r²SCAN0 run on Mg4OSe3 (P-43m) finished: calculated direct band gap = 3.244 eV
r²SCAN run on AlRhS6Sc2 (R-3) finished: average volume per atom = 18.9 Å³ per atom
SOGGA run on AgBr3I3Sr (P1) finished: formation energy per atom = -0.95 eV atom⁻¹
GGA-PBEsol run on Ga2In2S3Se2Te (P1) finished: formation energy per atom = -0.50 eV atom⁻¹